DFT results

When the reaction O-SiH2(NHtBu)* + O3 → O-SiH(NHtBu)(OOOH)* (oxidant's insertion; following O-H* + SiH2(NHtBu)2 → O-SiH2(NHtBu)* + tBuNH2; the grafted Si is bonded to one O of the surface) on α-cristobalite SiO2(101) surface with a single-silanol density of 4.9 nm⁻² (1.63 nm² supercell) is calculated with r2SCAN+rVV10 (remark: not checked against measurements), the binding energy before reaction (negative if bound) is -0.33 eV, the overall reaction energy, from the separated reactants to the product is -3.78 eV and the reaction energy at the most stable site found, from separated reactants to product is -3.99 eV.